Simulation summary

When Sb_Bi in rhombohedral LuBiO₃ (space group R3c) (Sb doping level: 12.5%) is calculated with HSE06, the computed widest gap near the Fermi level is 4.278 eV and the computed gap between filled and empty levels is 4.278 eV.
We ran r2SCAN on a neutral N-on-C antisite in Ti3NbC2N2 (space group Cmmm) (32-atom cell) and found that its mean outward shift of the defect site's first shell of neighbours is 0.018 Å and its largest shift of a host atom is 0.025 Å.
When V_La⁰ in tetragonal LaNiSiN (space group P4/nmm) (periodic cell with 32 atoms) is calculated with PBEsol, the density of states within about 0.4 eV of the Fermi level is 0.449 states/eV per atom.
We ran r2SCAN on Pb_Si in orthorhombic Ti₅Si₂Bi (space group Fmmm) (substitution level 1/8) and found that its lattice constant a is 9.481 Å, its lattice constant b is 9.547 Å, its lattice constant c is 12.23 Å, its mean distance from the doped site to its 9 nearest neighbours is 2.774 Å and its change in volume per atom is 2.289 %.